Within r2SCAN ΔSCF on r2SCAN+rVV10 geometries, a C atom (bonded to 3 C and Y; one of 3 alike) of intact adsorbed Y(MeCp)3 on α-cristobalite SiO2(101) surface with 4.9 single silanol groups per nm² (at a coverage of 0.61/nm²) (remark: its lab check passed, but had no case like this) is found to have a core-level C 1s binding energy (from the vacuum level of the adsorbate-free surface, calibrated to one measured line) of 289.23 eV.

Within r2SCAN ΔSCF on r2SCAN+rVV10 geometries, a C atom (bonded to 3 H and Al; C-Al 1.95 Å) of intact adsorbed AlMe2Cl on non-crystalline HfO2 carrying 6.7 OH per nm² of surface (at a coverage of 0.84/nm²) (remark: its lab check passed, but had no case like this; one small patch, and a learned potential made the glass) is found to have a core-level C 1s binding energy (from the vacuum level of the adsorbate-free surface, calibrated to one measured line) of 287.45 eV.